Computed values

HgBeS2 (Pna21), Hg vacancy by r2SCAN with HSE06 band edges (remark: further charges may be stable) => zero-phonon line (ZPL) for electron capture at q = -1 1.78 eV, d_FC (electron capture, initial charge state -1) 0.43 eV, mean phonon energy ħω for electron capture at q = -1 44 meV, configuration-coordinate crossing-point barrier for electron capture by the -1 charge state 1.05 eV, vertical emission energy for radiative electron capture by the -1 state 1.35 eV, photoluminescence linewidth at 300 K for recombination of a conduction-band electron with the defect in charge state -1 0.39 eV
CaAgAs(10-10) surface (P-62m, no. 189), terminated by CaAgAs over Ag by r2SCAN => E_vac − E_F 3.10 eV
InTe2Se (P21/m, no. 11) by r2SCAN+rVV10 => bulk layer spacing d 12.59 Å, closest atomic contact between neighboring layers 3.76 Å
CuInHfS4 (Imma, no. 74), Sn_In defect by HSE06 (remark: further charges may be stable) => (-/+) charge transition level above the VBM 1.25 eV, (-/+) charge transition level below the CBM 0.04 eV
LaZnSbO (P4/nmm), Fe on Zn's site, in the growth that favours it most by r2SCAN with HSE06 band edges => E_f(q = +1, E_F = E_VBM) 0.42 eV, E_f(q = 0, E_F = E_VBM) 0.47 eV, E_f(q = -1, E_F = E_VBM) 0.95 eV, E_f(q = -2, E_F = E_VBM) 2.07 eV
AgCuCdSiTe4 (I-4, no. 82), Cd_Ag defect by HSE06 => (0/+) charge transition level above the VBM 1.15 eV, (0/+) charge transition level below the CBM 0.01 eV
HgInAsSe(0001) surface (R3m, no. 160), terminated by a half layer of Hg over Se by r2SCAN+rVV10 => E_vac − E_F 5.51 eV
Sc7P3(10-10) surface (P63mc, no. 186), terminated by Sc over 2 Sc by r2SCAN => out-of-plane displacement of outer scandium atoms (positive away from the slab centre) -0.23 Å
alpha-quartz SiO2 (P3221), Mg on Si's site next to a vacancy of O by HSE06 (remark: the host may rearrange around Mg_Si(0)) => E_b for (Mg_Si–V_O)^{×} formed from Mg_Si^{×} + V_O^{×} (energy cost of separating the pair) 5.62 eV
MgGeP2 (I-42d), Ge vacancy by r2SCAN with HSE06 band edges (remark: further charges may be stable) => photoluminescence linewidth at 300 K for recombination of a conduction-band electron with the defect in charge state +1 0.40 eV
Ag3NbSe2S2 (Cmm2), W on Nb's site by DD-RSH-CAM => (0/+) charge transition level above the VBM 1.24 eV, (0/+) charge transition level below the CBM 1.73 eV, (-/0) charge transition level above the VBM 2.46 eV, (-/0) charge transition level below the CBM 0.52 eV
MnCl2·H2O (Pnma), neutral H vacancy, site 4c at 0.45 0.25 0.15, H-rich by r2SCAN+U+rVV10 => net magnetic moment change Δμ 1 μB
wurtzite AlN (P63mc), Ge on Al's site next to Hf on Al's site by r2SCAN => E_b for (Ge_Al–Hf_Al)^{••} formed from Ge_Al^{•} + Hf_Al^{•} (energy cost of separating the pair) -0.56 eV, E_b for (Ge_Al–Hf_Al)^{×} formed from Ge_Al′ + Hf_Al^{•} (energy cost of separating the pair) 1.12 eV, E_b for (Ge_Al–Hf_Al)′ formed from Ge_Al′ + Hf_Al^{×} (energy cost of separating the pair) 1.32 eV, E_b for (Ge_Al–Hf_Al)′′ formed from Ge_Al′ + Hf_Al′ (energy cost of separating the pair) 1.39 eV
GeTe (R-3m) by HSE06 => calculated E_g (monolayer) 2.35 eV
B2 CuBe, V_Be^{×} defect, Be-rich by r2SCAN => formation energy before relaxation 1.24 eV, net magnetic moment change Δμ 0.0 μB
h-BN (P63/mmc, no. 194), (Mg_B + V_B) complex by PBE0 (remark: Mg_B–v_B(-2) may not be converged; Mg_B–v_B(-3) may not be converged; Mg_B–v_B can rearrange into a lower defect) => (3-/2-) charge transition level above the VBM 5.27 eV